DFT results

Crystal, Space group, Functional, Result
orthorhombic LuScO3, No. 62, hybrid DFT (HSE06), calculated E_g^dir 6.51 eV; calculated band gap including spin-orbit coupling 6.37 eV
Rh4Zn5Ge, C2/m, DFT (r2SCAN), real part of the dielectric function at 633 nm -1.6; imaginary part of the dielectric function at 633 nm 18
hexagonal SmIrIn, No. 189, DFT (r2SCAN), N(E_F) including spin-orbit coupling 0.71 per eV per atom
NbC2H6SeCl5, Cmc21, r2SCAN+rVV10, mean atoms-in-molecules (AIM) basin volume for Nb 11.2 Å3; mean atoms-in-molecules (AIM) basin volume for C 11.4 Å3; mean atoms-in-molecules (AIM) basin volume for H 6.3 Å3; mean atoms-in-molecules (AIM) basin volume for Se 27.5 Å3; mean atoms-in-molecules (AIM) basin volume for Cl 30.7 Å3
hexagonal LaHg3, No. 194, DFT (r2SCAN), nearest-neighbour Hg–Hg distance 3.16 Å; d_NN(La–Hg) 3.26 Å
monoclinic K4HI2Cl, No. 10, r2SCAN+rVV10, energy above the ground-state hull 43 meV/atom; cohesive energy 2.73 eV per atom; D_calc 2.66 g/cm³; formation enthalpy with spin-orbit coupling -1.446 eV per atom
triclinic C9H8Cl3NO2, No. 2, hybrid DFT (HSE06), calculated E_g^dir 4.01 eV; calculated band gap including spin-orbit coupling 3.98 eV
MnPt6Ge, P4/mmm, DFT (r2SCAN), mean atoms-in-molecules (AIM) basin volume for Mn 9.6 Å3; mean atoms-in-molecules (AIM) basin volume for Pt 16.5 Å3; mean atoms-in-molecules (AIM) basin volume for Ge 12.0 Å3